Simulation summary

Task: estimate the r²SCAN result for post-perovskite gallium(III) oxide (remark: doubtful: it includes the strain energy of another functional's geometry).
Answer: energy relative to the R-3c structure 262.9 meV/atom

Q: What does PBE+D2 give for CuNbO3 in R3c, No. 161 (remark: doubtful: it includes the strain energy of another functional's geometry)?
A: The energy relative to the R-3c structure is 0.42 meV/atom.